Relaxed structures from a DFT study of interstitial Li at the As core of the 90° Shockley partial in GaAs (F-43m)

They can include metastable forms and reference structures, such as a clean host or a free molecule. Learned potentials proposed many of the starting structures, and made any amorphous part.

The defect in the dipole's cell (As288Ga288Li, charge +1), relaxed in r2SCAN:
577
Lattice="19.6274 -19.6999 0.0151 21.968 19.6999 -0.0305 0 0 16.0337" pbc="T T T"
Ga 22.724 -16 0.009
As 15.682 -13.528 0.009
As 22.621 -13.543 0.007
Ga 18.004 -12.708 0.01
As 10.982 -10.249 0.02
As 17.97 -10.248 0.007
As 24.871 -10.244 0.001
Ga 20.289 -9.434 0.006
As 20.322 -6.975 0.006
As 27.177 -7.004 0.006
Ga 22.637 -6.152 0.005
Ga 8.597 -6.115 0.016
Ga 15.704 -6.138 0
As 36.233 -3.796 -0.007
As 8.504 -3.66 0.015
As 22.758 -3.691 0.003
Ga 3.812 -2.866 0.012
Ga 18.189 -2.867 0.001
Ga 25.07 -2.854 -0.002
As 18.533 -0.423 0.001
Ga 1.107 0.416 0.02
As 35.448 2.832 0.003
As 21.14 2.873 -0.003
As 14.359 2.996 -0.009
Ga 16.64 3.747 0.001
Ga 23.468 3.712 -0.005
Ga 37.763 3.716 -0.014
As 30.602 6.109 0.03
As 16.712 6.183 0.007
As 23.581 6.165 -0.002
Ga 19.004 6.989 -0.001
Ga 25.91 6.98 0.002
Ga 32.94 6.964 -0.002
As 12.14 9.395 0.002
As 19.025 9.436 0.004
As 25.948 9.439 -0.002
Ga 14.437 10.192 0.027
Ga 21.322 10.265 -0.006
Ga 28.273 10.264 0.009
As 21.282 12.72 -0.01
As 28.248 12.727 -0.008
Ga 16.699 13.46 -0.01
Ga 23.586 13.545 -0.014
As 23.474 15.999 -0.024
Ga 18.857 16.803 -0.022
Ga 29.474 -6.246 0.071
As 29.527 -3.729 0.05
As 3.446 -0.416 0.076
Ga 7.908 0.393 0.057
Ga 30.586 3.625 0.086
As 14.414 12.636 0.082
Ga 31.875 -2.994 0.227
Ga 13.888 0.614 0.269
As 32.429 -0.611 0.725
Ga 11.643 0.603 1.302
As 34.721 -0.611 1.742
Ga 12.18 -6.048 1.942
As 12.242 -3.568 1.851
Ga 24.319 0.433 1.938
As 10.97 2.925 1.895
Ga 8.701 6.997 1.947
As 16.984 -16.814 2.01
Ga 19.29 -15.984 2.014
As 19.171 -13.533 2.011
As 26.043 -13.513 1.989
Ga 14.475 -12.74 2.015
Ga 21.477 -12.717 2.009
As 14.468 -10.259 2.008
As 21.437 -10.262 2.007
As 28.301 -10.269 1.995
Ga 30.609 -9.529 2.011
Ga 9.819 -9.385 2.028
Ga 16.803 -9.431 2.014
Ga 23.737 -9.438 2.01
As 30.612 -7.097 2.033
As 16.841 -6.963 2.018
As 23.761 -6.984 2.009
As 9.83 -6.895 2.015
Ga 19.176 -6.151 2.013
Ga 26.062 -6.18 2.015
As 5.025 -3.67 2.024
As 19.304 -3.691 2.017
As 26.151 -3.721 2.002
Ga 35.107 -3.029 2.009
Ga 21.638 -2.855 2.005
Ga 14.685 -2.809 1.978
As 28.788 -0.464 1.952
As 21.969 -0.407 1.986
Ga 17.499 0.411 2.032
Ga 39.276 0.435 1.97
As 4.237 2.868 1.998
As 17.716 2.868 2.005
As 24.634 2.877 1.989
Ga 34.16 3.582 2.008
Ga 6.492 3.746 1.96
Ga 20.017 3.7 2.005
Ga 27.004 3.677 2
Ga 13.212 3.81 1.97
As 27.088 6.143 2
As 34.102 6.079 1.994
As 13.272 6.23 2.006
As 20.128 6.155 2.004
Ga 29.436 6.949 2.04
Ga 15.575 6.977 2.012
Ga 22.434 6.989 2.003
As 15.583 9.415 2.029
As 22.472 9.447 2.001
As 29.464 9.434 2.013
Ga 17.873 10.238 2.008
Ga 24.787 10.274 2
As 17.834 12.687 2.009
As 24.762 12.733 1.994
Ga 20.12 13.524 1.995
Ga 27.081 13.571 2
As 20.006 15.978 1.982
Ga 22.287 16.818 1.978
As 21.958 19.273 1.983
Ga 32.894 -6.303 2.122
Ga 28.434 -2.906 2.072
Ga 7.347 -2.793 2.062
As 15.211 -0.4 2.06
Ga 4.648 0.42 2.064
As 31.709 2.778 2.138
As 32.855 -3.873 2.239
As 7.03 -0.341 2.201
Ga 31.034 0.408 2.462
As 11.756 -0.364 3.632
Ga 11.193 -2.752 3.912
As 38.076 -0.427 3.911
Ga 27.639 0.414 3.911
Ga 35.698 0.423 3.882
Ga 9.857 3.792 3.924
As 9.845 6.225 3.943
As 20.44 -16.824 4.016
Ga 22.733 -15.998 4.02
As 15.678 -13.539 4.014
As 22.617 -13.547 4.014
Ga 18.002 -12.717 4.013
Ga 24.908 -12.729 4.008
As 10.983 -10.258 4.025
As 17.972 -10.258 4.012
As 24.862 -10.281 4.01
Ga 27.155 -9.488 4.003
Ga 13.307 -9.384 4.004
Ga 20.29 -9.441 4.012
As 27.152 -7.052 4.012
As 20.325 -6.984 4.011
As 13.325 -6.896 3.982
Ga 29.457 -6.342 4.026
Ga 22.635 -6.154 4.011
Ga 15.682 -6.107 4.02
Ga 8.675 -6 4.026
As 29.466 -3.925 4.013
As 36.237 -3.766 4.029
As 22.755 -3.698 4.006
As 15.779 -3.642 4.03
As 8.701 -3.493 4.029
Ga 3.786 -2.878 4.016
Ga 25.064 -2.871 4.006
Ga 18.16 -2.847 4.019
As 3.443 -0.424 4.016
As 25.344 -0.419 3.976
Ga 1.128 0.421 3.993
Ga 14.053 0.392 4.047
Ga 20.869 0.424 4.025
As 28.148 2.833 4.025
As 14.285 2.865 3.958
As 21.153 2.874 4.005
As 35.418 2.863 3.995
As 7.573 2.993 3.989
Ga 16.579 3.68 4.003
Ga 23.482 3.707 3.998
Ga 37.759 3.704 3.976
As 16.681 6.136 4.014
As 23.595 6.167 4.001
Ga 12.135 7.006 4.006
Ga 18.98 6.96 4.007
Ga 25.925 6.992 4.001
Ga 32.942 6.951 4.007
As 12.13 9.435 4.016
As 19.011 9.413 4.008
As 25.97 9.46 4
Ga 14.438 10.188 4.04
Ga 21.309 10.251 4.005
Ga 28.302 10.304 4.008
As 21.272 12.707 3.999
As 28.308 12.787 3.998
Ga 16.69 13.482 4.019
Ga 23.574 13.533 3.995
As 23.456 15.987 3.984
Ga 18.853 16.821 3.977
As 18.523 -0.405 4.076
Ga 30.57 3.62 4.133
As 30.597 6.103 4.072
As 14.424 12.62 4.082
Ga 31.672 -3.036 4.243
Ga 8.07 0.603 4.287
As 31.154 -0.636 4.773
Ga 10.308 0.594 5.326
As 28.851 -0.62 5.764
As 34.778 -0.476 5.926
Ga 39.253 0.423 5.926
As 10.94 2.917 5.905
As 16.961 -16.822 6.014
Ga 19.275 -15.996 6.019
As 19.161 -13.541 6.021
As 26.042 -13.509 6.025
Ga 14.512 -12.697 6.017
Ga 21.47 -12.726 6.02
As 21.43 -10.269 6.018
As 28.307 -10.267 6.004
As 14.487 -10.231 6.005
Ga 30.606 -9.493 6.033
Ga 9.819 -9.389 6.029
Ga 16.818 -9.421 6.015
Ga 23.73 -9.448 6.011
As 30.604 -7.06 6.045
As 16.855 -6.963 6.01
As 23.751 -6.997 6.015
As 9.829 -6.9 6.027
Ga 19.187 -6.151 6.014
Ga 26.052 -6.205 6.015
Ga 12.177 -6.051 6.006
As 26.124 -3.758 6.014
As 5 -3.7 6.013
As 19.316 -3.695 6.01
As 12.23 -3.565 6.004
Ga 28.419 -3.022 5.989
Ga 21.649 -2.861 6.012
Ga 35.082 -2.939 6.015
Ga 7.307 -2.813 6.012
As 21.986 -0.415 6.019
Ga 24.3 0.443 6
As 4.233 2.874 6.012
As 17.695 2.865 6.012
As 24.618 2.886 6.01
Ga 6.498 3.749 6.018
Ga 13.23 3.706 5.971
Ga 20.01 3.689 6.006
Ga 26.972 3.704 6.001
Ga 34.238 3.699 6.036
As 20.122 6.148 6.01
As 13.257 6.156 5.993
As 27.077 6.163 6.013
As 34.157 6.159 6.01
Ga 8.706 6.992 5.964
Ga 15.553 6.954 6.018
Ga 22.433 6.978 6.005
Ga 29.42 6.978 6.048
As 15.574 9.398 6.04
As 22.469 9.436 6.006
As 29.458 9.453 6.021
Ga 17.868 10.219 6.012
Ga 24.784 10.259 6.004
As 17.84 12.667 6.01
As 24.752 12.717 5.998
Ga 20.118 13.53 6
Ga 27.068 13.547 5.995
As 20.006 15.988 5.985
Ga 22.29 16.827 5.987
As 21.975 19.286 5.962
Ga 32.898 -6.292 6.093
Ga 14.641 -2.781 6.056
As 6.749 -0.404 6.093
Ga 4.47 0.411 6.053
Ga 17.323 0.419 6.072
As 32.871 -3.857 6.168
As 14.932 -0.332 6.197
As 31.91 2.831 6.15
Ga 32.556 0.454 6.454
As 10.198 -0.39 7.636
Ga 10.815 -2.776 7.911
As 25.503 -0.418 7.94
Ga 27.89 0.428 7.894
Ga 35.935 0.399 7.879
Ga 9.872 3.763 7.925
As 20.431 -16.826 8.025
Ga 22.724 -15.999 8.025
As 15.682 -13.528 8.025
As 22.623 -13.542 8.023
Ga 18.004 -12.708 8.027
Ga 24.904 -12.685 8.016
As 10.982 -10.248 8.037
As 17.97 -10.248 8.024
As 24.875 -10.24 8.017
Ga 13.316 -9.412 8.013
Ga 20.29 -9.434 8.023
Ga 27.177 -9.446 8.004
As 20.323 -6.975 8.024
As 27.198 -6.995 8.017
As 13.356 -6.941 7.989
Ga 22.638 -6.152 8.02
Ga 29.497 -6.207 8.035
Ga 8.597 -6.115 8.032
Ga 15.704 -6.138 8.017
As 36.232 -3.793 7.999
As 8.504 -3.66 8.032
As 15.832 -3.683 8.012
As 22.762 -3.691 8.02
As 29.568 -3.747 8.026
Ga 3.812 -2.866 8.029
Ga 18.189 -2.866 8.018
Ga 25.077 -2.858 8.009
As 18.534 -0.422 8.018
As 38.227 -0.434 7.963
Ga 1.106 0.416 8.036
Ga 20.851 0.425 8.002
As 35.448 2.832 8.018
As 7.628 2.874 7.998
As 21.14 2.873 8.014
As 28.184 2.863 7.983
As 14.359 2.996 8.008
Ga 16.64 3.748 8.017
Ga 23.468 3.712 8.011
Ga 37.761 3.716 8.002
As 30.602 6.111 8.046
As 9.84 6.198 7.962
As 16.711 6.184 8.022
As 23.581 6.165 8.015
Ga 12.137 6.97 7.993
Ga 19.003 6.99 8.015
Ga 25.91 6.98 8.018
Ga 32.94 6.965 8.015
As 12.134 9.403 8.005
As 19.024 9.438 8.019
As 25.948 9.44 8.014
Ga 14.429 10.199 8.043
Ga 21.321 10.266 8.01
Ga 28.273 10.264 8.026
As 21.281 12.72 8.005
As 28.248 12.727 8.009
Ga 16.691 13.465 8.007
Ga 23.585 13.545 8.003
As 23.474 15.999 7.992
Ga 18.854 16.803 7.992
As 3.446 -0.416 8.092
Ga 7.908 0.393 8.073
Ga 30.585 3.628 8.099
As 14.406 12.641 8.083
Ga 31.874 -3.003 8.218
Ga 13.888 0.614 8.285
As 32.432 -0.619 8.734
Ga 11.643 0.603 9.319
As 34.723 -0.607 9.755
As 12.242 -3.567 9.867
Ga 24.321 0.433 9.95
As 10.969 2.926 9.911
As 16.984 -16.813 10.026
Ga 19.29 -15.983 10.03
As 19.171 -13.532 10.028
As 26.044 -13.511 10.005
Ga 14.475 -12.739 10.031
Ga 21.477 -12.716 10.025
As 14.468 -10.258 10.025
As 21.439 -10.261 10.024
As 28.302 -10.266 10.004
Ga 30.609 -9.522 10.015
Ga 9.819 -9.385 10.045
Ga 16.803 -9.431 10.03
Ga 23.739 -9.437 10.023
As 30.61 -7.089 10.02
As 16.841 -6.963 10.035
As 23.765 -6.982 10.023
As 9.83 -6.895 10.032
Ga 19.176 -6.151 10.029
Ga 26.067 -6.178 10.014
Ga 12.18 -6.048 9.959
As 5.025 -3.67 10.041
As 19.304 -3.69 10.034
As 26.159 -3.719 10.019
Ga 35.117 -3.022 10.014
Ga 21.637 -2.854 10.018
Ga 28.444 -2.902 9.987
Ga 14.684 -2.809 9.995
As 28.789 -0.457 9.967
As 21.97 -0.407 10.002
Ga 17.499 0.411 10.048
Ga 39.276 0.436 9.984
As 4.237 2.869 10.014
As 17.716 2.869 10.021
As 24.634 2.878 10.005
Ga 34.162 3.583 10.022
Ga 6.492 3.747 9.976
Ga 20.017 3.7 10.021
Ga 27.004 3.678 10.013
Ga 13.212 3.812 9.986
As 27.088 6.144 10.016
As 34.103 6.08 10.01
As 13.272 6.231 10.017
As 20.128 6.155 10.02
Ga 8.701 6.999 9.961
Ga 15.575 6.977 10.027
Ga 22.434 6.989 10.019
As 15.584 9.415 10.041
As 22.472 9.447 10.017
As 29.464 9.435 10.03
Ga 17.873 10.238 10.025
Ga 24.787 10.274 10.017
As 17.834 12.687 10.021
As 24.762 12.733 10.01
Ga 20.121 13.525 10.011
Ga 27.081 13.571 10.016
As 20.007 15.978 9.996
Ga 22.288 16.818 9.995
As 21.958 19.274 10
Ga 32.894 -6.309 10.128
Ga 7.346 -2.793 10.079
As 15.211 -0.4 10.077
Ga 4.648 0.42 10.08
Ga 29.436 6.95 10.056
As 32.867 -3.874 10.233
As 7.03 -0.341 10.218
As 31.71 2.783 10.152
Ga 31.038 0.415 10.455
As 11.756 -0.363 11.649
Ga 11.193 -2.752 11.928
As 38.079 -0.427 11.928
Ga 27.636 0.421 11.919
Ga 35.702 0.425 11.89
Ga 9.858 3.792 11.94
As 20.44 -16.824 12.033
Ga 22.733 -15.998 12.036
As 15.678 -13.539 12.03
As 22.618 -13.547 12.03
Ga 18.003 -12.716 12.03
Ga 24.909 -12.729 12.023
As 10.983 -10.258 12.042
As 17.972 -10.258 12.029
As 24.862 -10.28 12.025
Ga 27.156 -9.49 12.01
Ga 13.307 -9.384 12.021
Ga 20.29 -9.441 12.027
As 27.145 -7.051 12.025
As 20.326 -6.983 12.027
As 13.325 -6.896 11.999
Ga 29.45 -6.359 12.006
Ga 22.636 -6.153 12.024
Ga 15.681 -6.107 12.037
Ga 8.675 -5.999 12.043
As 29.454 -3.899 11.995
As 36.245 -3.77 12.035
As 22.753 -3.697 12.02
As 15.778 -3.642 12.046
As 8.701 -3.493 12.046
Ga 3.786 -2.878 12.033
Ga 25.059 -2.865 12.012
Ga 18.159 -2.847 12.035
As 3.443 -0.424 12.033
As 25.342 -0.416 11.992
Ga 1.128 0.422 12.009
Ga 20.869 0.424 12.04
As 28.146 2.838 12.041
As 14.286 2.866 11.973
As 21.153 2.874 12.021
As 35.419 2.864 12.011
As 7.573 2.993 12.005
Ga 16.579 3.68 12.019
Ga 23.482 3.708 12.013
Ga 37.76 3.705 11.993
As 16.682 6.135 12.029
As 9.845 6.226 11.958
As 23.595 6.168 12.017
Ga 12.137 6.998 12.019
Ga 18.981 6.959 12.023
Ga 25.925 6.992 12.018
Ga 32.943 6.95 12.024
As 12.136 9.431 12.016
As 19.013 9.412 12.023
As 25.97 9.46 12.017
Ga 21.31 10.251 12.021
Ga 28.302 10.304 12.025
As 21.273 12.706 12.015
As 28.308 12.787 12.014
Ga 16.699 13.477 12.036
Ga 23.575 13.533 12.012
As 23.456 15.987 12.001
Ga 18.861 16.823 11.992
As 18.523 -0.405 12.092
Ga 14.053 0.392 12.064
Ga 30.568 3.62 12.147
As 30.597 6.103 12.089
Ga 14.447 10.18 12.056
As 14.431 12.613 12.086
Ga 31.705 -2.986 12.203
Ga 8.069 0.604 12.303
As 31.159 -0.617 12.778
Ga 10.309 0.594 13.343
As 28.855 -0.595 13.782
As 34.783 -0.466 13.941
Ga 39.254 0.424 13.944
As 10.94 2.918 13.922
As 16.961 -16.822 14.031
Ga 19.276 -15.995 14.036
As 19.161 -13.54 14.037
As 26.04 -13.512 14.042
Ga 14.512 -12.698 14.034
Ga 21.47 -12.726 14.036
As 21.43 -10.269 14.035
As 28.293 -10.273 14.021
As 14.486 -10.232 14.021
Ga 30.609 -9.577 14.049
Ga 9.819 -9.389 14.046
Ga 16.818 -9.422 14.031
Ga 23.73 -9.448 14.028
As 16.855 -6.963 14.026
As 23.749 -6.996 14.032
As 9.829 -6.9 14.044
Ga 19.186 -6.151 14.03
Ga 26.049 -6.205 14.03
Ga 12.176 -6.051 14.023
As 26.105 -3.757 14.028
As 5 -3.7 14.029
As 19.315 -3.696 14.026
As 12.229 -3.565 14.021
Ga 28.375 -2.976 13.996
Ga 21.647 -2.86 14.027
Ga 35.141 -2.913 14.03
Ga 7.308 -2.813 14.029
As 21.984 -0.415 14.036
Ga 24.297 0.446 14.015
As 4.233 2.873 14.029
As 17.695 2.864 14.029
As 24.617 2.888 14.026
Ga 6.498 3.747 14.035
Ga 13.231 3.704 13.987
Ga 20.011 3.688 14.022
Ga 26.971 3.705 14.019
As 20.123 6.147 14.027
As 13.258 6.155 14.009
As 27.077 6.164 14.03
As 34.156 6.157 14.027
Ga 15.556 6.949 14.035
Ga 8.705 6.982 13.981
Ga 22.433 6.978 14.021
As 22.47 9.435 14.023
As 29.458 9.453 14.038
Ga 17.873 10.216 14.029
Ga 24.785 10.259 14.021
As 17.845 12.664 14.027
As 24.752 12.717 14.014
Ga 20.123 13.53 14.017
Ga 27.068 13.547 14.012
As 20.007 15.988 14.004
Ga 22.291 16.827 14.004
As 21.976 19.286 13.98
As 30.602 -7.121 14.069
Ga 32.936 -6.325 14.112
Li 30.597 -4.679 14.065
Ga 14.64 -2.781 14.073
As 6.75 -0.404 14.11
Ga 4.47 0.411 14.07
Ga 17.323 0.419 14.089
Ga 34.24 3.697 14.053
Ga 29.42 6.977 14.065
As 15.579 9.394 14.057
As 32.914 -3.84 14.179
As 14.931 -0.332 14.214
As 31.91 2.831 14.167
Ga 32.557 0.455 14.476
As 10.198 -0.39 15.652
Ga 10.816 -2.776 15.928
Ga 27.881 0.431 15.926
Ga 35.936 0.399 15.904
Ga 9.872 3.761 15.942
As 20.431 -16.826 16.042
Ga 24.904 -12.689 16.035
Ga 27.174 -9.456 16.032
Ga 13.316 -9.413 16.03
As 13.356 -6.941 16.006
As 15.832 -3.683 16.028
As 25.497 -0.416 15.958
As 38.228 -0.434 15.981
Ga 20.85 0.425 16.019
As 7.628 2.874 16.015
As 28.183 2.864 16.001
As 9.839 6.197 15.98
Ga 12.14 6.959 16.014
